DFT results

monoclinic HfO2 (space group P21/c), W on Hf's site next to a vacancy of O, on the O site with 4 Hf neighbours at a mean 2.20 Å, net spin 2 μB at charge 0 and 3 μB at charge -1, in a metastable form at charge -1
functional: HSE06 hybrid DFT
remark: such energies were too low in their lab check
vertical absorption energy for exciting an electron from the defect at charge -1 to the conduction band: 1.31 eV

cubic Y₂O₃, Ge incorporated on the Y sublattice (Ge_Y), Y site with 6 O ligands, mean bond length 2.28 Å, net spin moment 0 μB when the charge is -1 and 1 μB when it is -2, metastable geometry at charge -1
functional: HSE06 hybrid DFT
remark: such energies were too low in their lab check
vertical absorption energy for exciting an electron from the defect at charge -2 to the conduction band: 2.23 eV

wurtzite ZnO (space group P63mc), Ir on Zn's site, net spin 1 μB at charge +2 and 2 μB at charge +1
functional: HSE06 hybrid DFT
remark: such energies were too low in their lab check
vertical absorption energy for exciting an electron from the defect at charge +1 to the conduction band: 2.07 eV
vertical emission energy for recombination of a valence band hole with the defect in charge state +1: 0.47 eV

monoclinic ZrO₂ (space group No. 14), Tc incorporated on the Zr sublattice (Tc_Zr), spin magnetic moments of 2 and 1 μB in charge states -1 and -2, respectively
functional: HISS
remark: the spin is unsure; such values missed their lab check
vertical absorption energy for exciting an electron from the defect at charge -2 to the conduction band: 1.65 eV

bixbyite In₂O₃ (space group No. 206), complex of Mo incorporated on the In sublattice and an In vacancy defect (Mo_In–Vac_In), at In sites with 6 O neighbors (average 2.19 Å) and 6 O neighbors (average 2.19 Å), spin moment 0 μB in the +2 charge state and 1 μB in the +1 charge state, with the +1 charge state in a metastable structure
functional: r2SCAN meta-GGA
remark: one charge is never the lowest (negative U); such energies were too low in their lab check
vertical absorption energy for exciting an electron from the defect at charge +1 to the conduction band: 1.02 eV

CaF2 (space group Fm-3m), Y on Ca's site, net spin 1 μB at charge 0 and 0 μB at charge -1, in a metastable form at charge -1
functional: r2SCAN meta-GGA
remark: one charge is never the lowest (negative U); one charge would lose its carrier to a band; such energies were too low in their lab check
vertical absorption energy for exciting an electron from the defect at charge -1 to the conduction band: 1.00 eV
vertical emission energy for recombination of a valence band hole with the defect in charge state -1: 7.03 eV

ordered Hf₀.₅Zr₀.₅O₂ (space group No. 7), Cr incorporated on the Hf sublattice (Cr_Hf), spin magnetic moments of 3 and 4 μB in charge states -1 and -2, respectively
functional: r2SCAN meta-GGA
remark: such energies were too low in their lab check
vertical absorption energy for exciting an electron from the defect at charge -2 to the conduction band: 2.00 eV

beta-Si₃N₄ (space group No. 176), complex of Al incorporated on the Si sublattice and C incorporated on the Si sublattice (Al_Si–C_Si), spin magnetic moments of 1 and 0 μB in charge states -2 and -3, respectively
functional: DD-r2SCAN
remark: the pair isn't bound at some charges; such values missed their lab check
vertical absorption energy for exciting an electron from the defect at charge -3 to the conduction band: 3.66 eV
vertical emission energy for recombination of a valence band hole with the defect in charge state -3: 3.29 eV

alpha-quartz SiO₂, complex of B incorporated on the Si sublattice and the Cu interstitial (B_Si–Cuᵢ), spin magnetic moments of 0 and 1 μB in charge states 0 and -1, respectively
functional: HISS
remark: one charge is never the lowest (negative U); such values missed their lab check
vertical absorption energy for exciting an electron from the defect at charge -1 to the conduction band: 4.10 eV
vertical emission energy for recombination of a valence band hole with the defect in charge state -1: 4.87 eV

GaAs, complex of As on the Ga site and the H interstitial (As_Ga–Hᵢ), spin magnetic moments of 1 and 0 μB in charge states 0 and -1, respectively
functional: r2SCAN meta-GGA
remark: one charge is never the lowest (negative U); such energies were too low in their lab check
vertical absorption energy for exciting an electron from the defect at charge -1 to the conduction band: 0.20 eV
vertical emission energy for recombination of a valence band hole with the defect in charge state -1: 0.76 eV
vertical excitation energy from the VBM to the defect level, initial charge state 0: 0.94 eV

rutile TiO₂, Fe incorporated on the Ti sublattice (Fe_Ti), spin magnetic moments of 5 and 4 μB in charge states -1 and -2, respectively
functional: HSE06 hybrid DFT
remark: depends on the cell's size; such energies were too low in their lab check
vertical absorption energy for exciting an electron from the defect at charge -2 to the conduction band: 1.70 eV

monoclinic Ga₂O₃, complex of Ca incorporated on the Ga sublattice and an O vacancy defect (Ca_Ga–Vac_O), Ga site: 4-fold O coordination, mean distance 1.84 Å, O site: 3-fold Ga coordination, mean distance 1.91 Å, net moment 1 μB (q = +2) and 0 μB (q = +1), metastable geometry for q = +1
functional: r2SCAN meta-GGA
remark: one charge would lose its carrier to a band; the host also self-traps holes; such energies were too low in their lab check
vertical excitation energy from the VBM to the defect level, initial charge state +2: 0.92 eV

wurtzite GaN (space group P63mc), O on N's site next to a vacancy of N, net spin 1 μB at charge +1 and 0 μB at charge 0
functional: r2SCAN meta-GGA
remark: such energies were too low in their lab check
vertical absorption energy for exciting an electron from the defect at charge 0 to the conduction band: 1.12 eV
vertical emission energy for recombination of a valence band hole with the defect in charge state 0: 1.25 eV

zinc-blende GaP (space group F-43m), vacancy of P, net spin 1 μB at charge -2 and 0 μB at charge -3
functional: HSE06 hybrid DFT
remark: one charge is never the lowest (negative U); the same atoms are lower as another defect; such energies were too low in their lab check
vertical absorption energy for exciting an electron from the defect at charge -3 to the conduction band: 0.66 eV
vertical emission energy for recombination of a valence band hole with the defect in charge state -3: 1.60 eV

InP, Pd incorporated on the In sublattice (Pd_In), spin magnetic moments of 2 and 1 μB in charge states -1 and -2, respectively
functional: DD-r2SCAN
remark: the spin is unsure; such values missed their lab check
vertical absorption energy for exciting an electron from the defect at charge -2 to the conduction band: 0.35 eV
vertical emission energy for recombination of a valence band hole with the defect in charge state -2: 1.13 eV
vertical excitation energy from the VBM to the defect level, initial charge state -1: 1.46 eV

diamond cubic Si (space group Fd-3m), Pt on Si's site next to Sb on Si's site, net spin 1 μB at charge 0 and 0 μB at charge -1
functional: r2SCAN meta-GGA
remark: the spin is unsure; such energies were too low in their lab check
vertical absorption energy for exciting an electron from the defect at charge -1 to the conduction band: 0.19 eV
vertical emission energy for recombination of a valence band hole with the defect in charge state -1: 0.59 eV

sinoite (Si₂N₂O), O on the N site (O_N), N↑ − N↓ equivalent to 0 μB at q = -1 and 1 μB at q = -2, higher-lying local minimum at q = -2
functional: r2SCAN meta-GGA
remark: one charge is never the lowest (negative U); one charge would lose its carrier to a band; such energies were too low in their lab check
vertical absorption energy for exciting an electron from the defect at charge -2 to the conduction band: 1.53 eV
vertical emission energy for recombination of a valence band hole with the defect in charge state -2: 4.10 eV

AlN, C incorporated on the Al sublattice (C_Al), N↑ − N↓ equivalent to 1 μB at q = -2 and 0 μB at q = -3, higher-lying local minimum at q = -3
functional: HSE06 hybrid DFT
remark: it has rearranged away from the named sites; one charge is never the lowest (negative U); such energies were too low in their lab check
vertical absorption energy for exciting an electron from the defect at charge -3 to the conduction band: 1.75 eV
vertical emission energy for recombination of a valence band hole with the defect in charge state -3: 3.84 eV

quartz-type GeO₂, F incorporated on the O sublattice (F_O), N↑ − N↓ equivalent to 1 μB at q = 0 and 0 μB at q = -1, higher-lying local minimum at q = 0
functional: r2SCAN meta-GGA
remark: one charge is never the lowest (negative U); it has rearranged away from the named sites; such energies were too low in their lab check
vertical absorption energy for exciting an electron from the defect at charge -1 to the conduction band: 3.38 eV
vertical emission energy for recombination of a valence band hole with the defect in charge state -1: 0.84 eV

Ge, complex of a substitutional Bi atom and a substitutional C atom (Bi_Ge–C_Ge), spin magnetic moments of 1 and 0 μB in charge states 0 and -1, respectively
functional: HSE06 hybrid DFT
remark: such energies were too low in their lab check
vertical absorption energy for exciting an electron from the defect at charge -1 to the conduction band: 0.27 eV
vertical emission energy for recombination of a valence band hole with the defect in charge state -1: 0.52 eV
vertical excitation energy from the VBM to the defect level, initial charge state 0: 0.78 eV

4H-SiC, complex of P incorporated on the Si sublattice and a Si vacancy defect (P_Si–Vac_Si), hk configuration on Si sites, total magnetic moment 1 μ_B for q = -2 and 0 μ_B for q = -3
functional: r2SCAN meta-GGA
remark: such energies were too low in their lab check
vertical absorption energy for exciting an electron from the defect at charge -3 to the conduction band: 0.50 eV
vertical emission energy for recombination of a valence band hole with the defect in charge state -3: 2.11 eV

wurtzite BeO (space group P63mc), vacancy of O, net spin 1 μB at charge -1 and 0 μB at charge -2
functional: r2SCAN meta-GGA
remark: one charge is never the lowest (negative U); such energies were too low in their lab check
vertical absorption energy for exciting an electron from the defect at charge -2 to the conduction band: 2.86 eV
vertical emission energy for recombination of a valence band hole with the defect in charge state -2: 5.70 eV

α-Al₂O₃, complex of Zn incorporated on the Al sublattice and the H interstitial (Zn_Al–Hᵢ), N↑ − N↓ equivalent to 0 μB at q = 0 and 1 μB at q = -1, higher-lying local minimum at q = 0
functional: r2SCAN meta-GGA
remark: one charge is never the lowest (negative U); such energies were too low in their lab check
vertical absorption energy for exciting an electron from the defect at charge -1 to the conduction band: 5.48 eV
vertical emission energy for recombination of a valence band hole with the defect in charge state -1: 1.68 eV

hexagonal La₂O₃, Sb incorporated on the La sublattice (Sb_La), N↑ − N↓ equivalent to 1 μB at q = -1 and 0 μB at q = -2, higher-lying local minimum at q = -2
functional: r2SCAN meta-GGA
remark: one charge is never the lowest (negative U); such energies were too low in their lab check
vertical absorption energy for exciting an electron from the defect at charge -2 to the conduction band: 2.26 eV